Calculated properties

1. cobalt monosilicide (CoSi) (P213, no. 198), silicon-site nickel (Ni(Si)): RPBE (remark: it's magnetic in only some functionals) local magnetic moment of the Ni defect atom, positive when parallel to the cell's total moment 0.00 μ_B